{"compound": "Cu1 Ga1 Y2", "space_group": "Fm3̄m", "method": "hybrid DFT (HSE06)", "calculated electronic band gap [eV]": 0.00}
{"compound": "Cs1 Rb1 Sc2 Se4", "space_group": "P6̄m2", "system": "in the unit cell of RbCsSc₂S₄", "method": "DFT (LDA)", "calculated electronic band gap [eV]": 0.89}
{"compound": "Rh1 W4", "space_group": "I4/m", "system": "in the unit cell of W₄Ag", "method": "DFT-PBEsol", "calculated electronic band gap [eV]": 0.00}
{"compound": "BeHgZn2S4", "space_group": "I-42m", "method": "WC", "calculated electronic band gap [eV]": 1.72}
{"compound": "Li2KI3", "space_group": "P-4m2", "system": "at 4 GPa", "method": "DFT (r2SCAN)", "calculated electronic band gap [eV]": 4.42}
{"compound": "F6 Ga1 Y1", "space_group": "R3̄", "method": "RS-DDH+SOC", "calculated electronic band gap [eV]": 12.35}
{"compound": "Sc1 Y1 Zn6", "space_group": "P4/mmm", "method": "MS0", "calculated electronic band gap [eV]": 0.00}
{"compound": "C2 Ta1", "space_group": "P6/mmm", "system": "in the unit cell of TaB₂", "method": "HSEsol", "calculated electronic band gap [eV]": 0.00}
{"compound": "Ba2 Li1 O6 Ru1", "space_group": "Fm3̄m", "method": "DFT-PBEsol", "calculated electronic band gap [eV]": 0.00}
{"compound": "ScAg3As2O8", "space_group": "C2/m", "method": "DFT-PBEsol", "remark": "doubtful: two programs disagree under PBEsol", "calculated electronic band gap [eV]": 0.78}
{"compound": "Ba1 Ca3 Mg1 Te5", "space_group": "Cm", "method": "rev-vdW-DF2", "calculated electronic band gap [eV]": 1.39}
{"compound": "Al3 S2 Se2", "space_group": "C2/m", "method": "DFT (LDA)", "calculated electronic band gap [eV]": 0.00}